BaSc2F8 [C2]; r²SCAN+rVV10; calculated band gap: 7.08 eV